Calculated properties

According to r2SCAN + one-dimensional multiphonon theory with HSE06 coupling, a vacancy of O next to a vacancy of O in monoclinic HfO2 (P21/c) (on the O site with 4 Hf neighbours at a mean 2.20 Å and the O site with 4 Hf neighbours at a mean 2.20 Å, net spin 1 μB at charge -1 and 0 μB at charge -2) (remark: the spin is unsure; other routes probably dominate; such values missed their lab check badly, and real capture can be far faster) has a direct multiphonon capture cross-section at 300 K (electron capture at charge -1) of 7e-21 cm². According to PBEsol on HSE06 geometries, an O–O defect pair (O(i)–O(i)) in hexagonal La2O3 (P-3m1, #164) (charge -1, spin 1/2, about C1 symmetry, nucleus: O with 4 La at 2.34 to 2.41 Å and 2 O at 2.41 to 2.56 Å, 2.41 Å from the atom with the most spin) (remark: this charge is never the stable one) has an isotropic ¹⁷O hyperfine coupling a of -18.0 MHz, an axial ¹⁷O hyperfine coupling b (A∥ = a + 2b) of -25.8 MHz, a quadrupole coupling eQVzz/h of ¹⁷O of -1.68 MHz and a net spin on the atom (in its Voronoi cell) of 0.164 electrons. At the r2SCAN meta-GGA level, a Zr–Zr defect pair (Zr(Al)–Zr(Al)) in wurtzite AlN (ground-state configuration in each charge state) (remark: not checked against measurements) shows a lowest principal value of the elastic dipole (positive if it expands the crystal) (charge +1, Fermi level at the valence band top) of 21.2 eV, a middle principal value of the elastic dipole (positive if it expands the crystal) (charge +1, Fermi level at the valence band top) of 25.3 eV and a highest principal value of the elastic dipole (positive if it expands the crystal) (charge +1, Fermi level at the valence band top) of 26.8 eV. According to HSE06 hybrid DFT, Ca on As's site in α-As2Te3 (C2/m) (on the 4i site with 3 Te neighbours at a mean 2.67 Å) (remark: a charge may not be stable; a further charge may be stable; this method missed its lab check) has a highest stable charge of 1 e and a lowest stable charge of -1 e. At the DD-RSH-CAM level, Rh incorporated on the Si sublattice in CN4Si2 (Aea2, #41) shows a zero phonon line (electron capture at charge 0) of 4.78 eV, a relaxation energy (electron capture at charge 0) of 0.87 eV, a mean phonon energy (electron capture at charge 0) of 115 meV, a classical barrier to nonradiative capture (electron capture at charge 0) of 4.37 eV, an emission peak if radiative (electron capture at charge 0) of 3.90 eV and an emission width at 300 K (electron capture at charge 0) of 0.76 eV. According to LC-ωPBE-D3(BJ)/SMD//B3LYP-D4, the wet-etch step in which aqueous H2O2 breaks the Sc-O bond of the Sc2O3 cluster model ScCl2(H2O)-OSc(OH)2(H2O) while keeping its own O-O bond (plus 3 explicit H2O, etchant conc. 1 M, route beginning with attachment of the incoming group to the metal) (remark: this method missed its lab check; in ωB97M-V/SMD it lies below a neighboring minimum, so is no barrier from that side; includes the metal's uptake of water; the metal may hold too few waters; forms with a further bridge, which can be much lower, were left out) has a Gibbs energy of the first transition state relative to the separated reactants (Sc-O forms, 25 °C) of -71.4 kJ/mol and a Gibbs energy of the second transition state relative to the separated reactants (H transfer, 25 °C) of -97.7 kJ/mol. According to a mean-field microkinetic model on optB88-vdW//rev-vdW-DF2 (worse than guessing on published processes), nickel thermal ALD on the Ni(111) surface by alternating NiCl2 and CH3CH(CH3)OH pulses (doses: 10 Pa for 2 s then 100 Pa for 10 s, with 5 s purges) (remark: this model missed its lab check; growth may be false or begin too cold, as the functionals may put it too far downhill; no growth of Ni) has a net Ni growth per cycle (100 °C) of 0.00 atoms/nm² and a net Ni growth per cycle (300 °C) of 0.028 atoms/nm². According to r2SCAN on HSE06 geometries, Cu incorporated on the Ge sublattice in rutile GeO2 (charge +1, spin 2, about C2v symmetry, nucleus: O with 3 Ge at 1.86 to 1.93 Å, 4.45 Å from the atom with the most spin, mean of 4 alike) (remark: not a gapped ground state in this method) has a quadrupole coupling eQVzz/h of ¹⁷O of 7.08 MHz and a net spin on the atom (in its Voronoi cell) of 0.043 electrons. At the ωB97M-V/SMD//B3LYP-D4 with no outer waters level, the aqueous conversion of [Co(C10H12N2O8)]⁻ (octahedral, singlet, ligand bound by 2 amine N and 4 carboxyl O) to [Co(C10H12N2O8)(H2O)]⁻ (octahedral, singlet, ligand bound by 2 amine N and 3 carboxyl O) (balanced by liquid water; ligand, in any protonation state: ethylenediaminetetraacetate) (remark: not checked against measurements) shows a standard Gibbs energy change at 25 °C of 34.3 kJ/mol. According to r2SCAN meta-GGA, an O atom (bonded to 1 In and 2 Ga; 1.88 Å from the defect) at interstitial H (charge +1; as a hydroxyl; nearest metals Zn at 2.6 Å, Ga at 2.8 Å, In at 2.8 Å, In at 2.8 Å and Ga at 2.9 Å) in amorphous In-Ga-Zn-O (In:Ga:Zn = 2:1:3) (remark: not checked against measurements; a learned potential made the glass; includes a lasting rearrangement of the glass; without the cell's charged background, about 0.2 eV higher per unit of positive charge; with the core hole its sign may differ) has an initial-state O 1s binding-energy shift (relative to its element's mean in the defect-free film) of -0.52 eV and an initial-state O 1s binding-energy shift (relative to the same atom without the defect) of -0.14 eV. According to harmonic transition-state theory on rev-vdW-DF2, the reaction HfCpCl3* + Si* → HfCpCl2* + SiCl* on Si-terminated HfSi(210) (axes b < c < a) (remark: this method missed its lab check on barriers; no saddle, and the path may rise further) has a log10 of the forward rate constant in s⁻¹ (200 °C, per site at unit coverages) of 4.3, a log10 of the forward rate constant in s⁻¹ (300 °C, per site at unit coverages) of 5.8, a log10 of the forward rate constant in s⁻¹ (400 °C, per site at unit coverages) of 6.9 and a log10 of the backward rate constant in s⁻¹ (300 °C, per site at unit coverages) of 6.6. At the rev-vdW-DF2 level, the band of the Si-O stretch of O bonded to Hf and Si (mixed with the Hf-O stretch of O bonded to Hf and Si; one mode per cell) at the reacting site after the step O-HfCl3* + O → O-HfOCl2* + Cl (earlier: HfCl4 binds at O-H and loses Cl as HCl) on α-cristobalite SiO2(101) surface with 4.9 single silanol groups per nm² (1.6 nm² per periodic cell) (remark: the product may have lower forms) shows a mean length of the stretching bonds of 1.634 Å. According to HSE06 ΔSCF on r2SCAN geometries, a Sn–Sb defect pair (Sn(Ge)–Sb(Si)) in zinc-blende GeSi (an ordered alloy, charge +1, atom: Sb with 3 Ge at 2.60 Å and 1 Sn at 2.75 Å, part of the defect) (remark: such values missed their lab check, which had only other elements; one k-point can split like atoms by about 0.3 eV) has a core-level Sb 3d binding-energy shift (relative to Sb on Si's site at charge +1) of -0.11 eV. At the RPBE//rev-vdW-DF2 level, the dissociation of Co(CO)3(NO)* into Co(CO)2(NO)* and CO* on the Co/Si-terminated CoSi(100) surface precovered with 13.7 Si atoms per nm² (slab cell with a surface area of 1.17 nm²) shows an energy of the transition state relative to the gas-phase reactant of 0.22 eV. At the r2SCAN meta-GGA level, an O atom (bonded to 1 In and 2 Ga; 2.95 Å from the defect) at interstitial H (charge +1; as a hydroxyl; nearest metals In at 2.5 Å, In at 2.6 Å, Ga at 2.6 Å, In at 3.0 Å and In at 3.3 Å) in a-InGaO (In:Ga = 2:1) (remark: such values missed their lab check; a learned potential made the glass) shows a quadrupole coupling C_Q of ¹⁷O of 5.78 MHz and a field-gradient asymmetry η of 0.06. According to ωB97X-D3(BJ), the protolytic elimination of HF from AlF3 + CH3SH to form Al(CH3S)F2 in the gas phase has a Al-F distance (reacting bond in the first reactant) of 1.64 Å, a Al-F Mayer bond order (reacting bond in the first reactant) of 1.15, a Hirshfeld charge on the Al in the first reactant of 0.86 e, a H-S distance (reacting bond in the second reactant) of 1.34 Å and a H-S Mayer bond order (reacting bond in the second reactant) of 0.98. At the DD-r2SCAN level, a S–Mg defect pair (S(N)–Mg(Ga)) in wurtzite GaN (P63mc, #186) (ground-state configuration in each charge state) (remark: not checked against measurements) shows a lowest principal value of the elastic dipole (positive if it expands the crystal) (charge 0) of 15.5 eV, a middle principal value of the elastic dipole (positive if it expands the crystal) (charge 0) of 19.9 eV and a highest principal value of the elastic dipole (positive if it expands the crystal) (charge 0) of 19.9 eV. According to r2SCAN meta-GGA, an Mo atom inserted into amorphous SrTiO3 (charge state +5, ground-state site in each structural model, averaged over models) (remark: a learned potential made the glass) has a Bader charge of Mo of 2.56 e and a net spin moment of 1 μB. According to r2SCAN meta-GGA, Ar at the Σ3 (112)[1-10] symmetric tilt grain boundary in bcc Mo (one solute atom per 0.73 nm²) (remark: this method missed its lab check) has a segregation energy from a substitutional site in bulk Mo (negative if bound) (most stable site) of -0.75 eV. According to DFT (PBEsol), the band of the bend of GeH bonded to Ge and two Si (2 modes per cell) at the reacting site after the step PH3(g) → PH2* + H* (at two bonded surface atoms (bare Ge and bare Ge)) on otherwise hydrogen-covered silicon (110) face (1.3 nm² per periodic cell) (remark: not checked against measurements; the product may have lower forms; rough, from few k-points) has an infrared intensity (per cell, summed over both in-plane directions) of 470 km/mol. According to HSE06 hybrid DFT, a Si–N defect pair (Si(Zr)–N(O)) in baddeleyite (O2Zr) (charge 0, spin 1/2, on the O site with 4 Zr at a mean 2.21 Å, about C1 symmetry, nucleus: Zr with 6 O at 2.00 to 2.27 Å and 1 N at 2.86 Å, 2.86 Å from the atom with the most spin) (remark: this charge is never the stable one; the isotropic part is numerically unsure by about 3 MHz; the isotropic part lacks core polarization) has an isotropic ⁹¹Zr hyperfine coupling a of -0.60 MHz. According to binary-encounter-Bethe (BEB) theory on G0W0 levels//ωB97X-D3(BJ), gaseous SbCl2(OiPr) (name: dichloro(isopropoxo)antimony) (remark: this method missed its lab check) has a peak total electron-impact ionization cross section of 21.4 Å². At the HSE06-D3(BJ) level, the band of the antisymmetric deformation of CH3 bonded to Mg and Si (mixed with the antisymmetric deformation of CH3 bonded to N; antisymmetric deformation of CH3 bonded to Si; 3 modes per cell) at the reacting site after the step SiMe3(NMe2) → SiMe3* + NMe2* on bare MgO(100) surface with no adsorbates (1.4 nm² per periodic cell) (remark: not checked against measurements; the product may have lower forms) shows an infrared intensity (per cell, field normal to the surface) of 2.9 km/mol. At the r2SCAN ΔSCF on r2SCAN+rVV10 geometries level, a Cl atom (bonded to Ti of the surface) of reacted WCl5 (split into Cl4W (on Si and Ti) and Cl (on Ti)) on bare TiSi2 (001) substrate (C54 phase) (surface coverage 0.64 nm⁻²) (remark: its lab check passed, but had no case like this; the thin slab distorts; the surface is metastable, as it has a lower form; other products may be lower) shows a core-level Cl 2p3/2 binding energy (from the Fermi level, calibrated to one measured line) of 198.05 eV. According to r2SCAN meta-GGA, Al3Sc (Pm-3m, #221) (L1₂, equal biaxial tensile strain within (100), zero stress normal to the plane) has a stiffness of the softest long-wavelength acoustic wave (at 6% biaxial strain) of 32.6 GPa and a stiffness of the softest long-wavelength acoustic wave (at 8% biaxial strain) of 5.4 GPa. According to rev-vdW-DF2//r2SCAN+rVV10, the reaction O-AlMe2* + O3 → O-AlMe(CH2-OOOH)* (oxidant's insertion; following O-H* + AlMe3 → O-AlMe2* + CH4; the grafted Al is bonded to one O and one OH of the surface) on hydroxylated alpha-Al2O3 (0001) surface with 15.3 bridging OH groups per square nanometre (in-plane supercell area 1.37 nm²) (remark: not checked against measurements; a higher saddle may lie on the way; one determinant describes ozone poorly; other bonds change too) has a reverse barrier (largest rise from a minimum to a saddle) of 2.59 eV. At the rev-vdW-DF2 level, CH3OH(ads) → CH3O(ads) + H(ads) on Rh(211) at a CO precoverage of 9.4 nm⁻² (slab cell with a surface area of 1.07 nm²) (remark: not checked against measurements) shows a reaction energy (each species adsorbed separately) of 0.24 eV. According to HISS, an O atom in an interstitial position near the boundary between monoclinic HfO2(001) and amorphous SiO2 (5.1 Å into the monoclinic HfO2 from interface 2, bonded to 3 Hf + 1 O at charge +2, bonded to 3 Hf at charge -2) (remark: one site in one model; the defect moves or rebonds away from this site; the same calculation in HSE06 missed its lab check) has an effective correlation energy U (charge 0) of 1.57 eV and an effective correlation energy U (charge -1) of -0.67 eV. At the rev-vdW-DF2 level, an ordered monolayer of the silanetriol C4H12O3Si (O-H* + R-Si(OH)3 → O-Si(OH)2R* + H2O, R = butyl) on hydroxylated rutile SnO2(110), with 4.7 terminal OH and 4.7 bridging OH per nm² (4.66 × 10¹⁴ molecules/cm², 2 per cell) (remark: this kind of calculation missed its lab check; sensitive to the slab's thickness; such tilts were far too large; the silanes aren't cross-linked; includes a rearrangement of the surface) shows a mean tilt of the tails from the surface normal of 15 degrees. At the DD-PBE0 on HSE06 geometries level, a H–Ca defect pair (H(i)–Ca(Ga)) in monoclinic Ga2O3 (charge +1, spin 1/2, on the Ga site with 6 O at a mean 2.00 Å, about C1 symmetry, nucleus: Ga with 6 O at 1.94 to 2.07 Å, 2.07 Å from the atom with the most spin) (remark: the isotropic part lacks core polarization) shows an isotropic ⁶⁹Ga hyperfine coupling a of -42.4 MHz and an axial ⁶⁹Ga hyperfine coupling b (A∥ = a + 2b) of -0.51 MHz. According to r2SCAN on r2SCAN+rVV10 geometries, a Cl atom (in AlCl2; bonded to Al; one of 2 alike) of the adsorbed product of the step O-H* + AlCl3 → O-AlCl2* + HCl on hydroxylated wurtzite ZnO(10-10) with 3.0 on-top OH, 3.0 μ-OH and 3.0 H2O per square nanometre (surface coverage 0.75 nm⁻²) (remark: the product may have lower forms) has a Bader charge of Cl (ground state) of -0.80 e, a Bader charge of Cl (with the core hole, counting its charge) of 0.01 e, an adsorbate's gain of Bader electrons with the core hole (which overstates the charge transfer) of 0.16 and a range of the initial-state Cl 2p3/2 shifts over the like atoms (highest less lowest) of 0.22 eV. At the PW6B95-D3(BJ)//ωB97X-D3(BJ) level, the gas-phase abstraction Al(CH3CH(CH3)O)(CH3)2 + O → Al(CH3C(CH3)O)(CH3)2 + OH shows a reaction enthalpy at 298 K of -50.2 kJ/mol.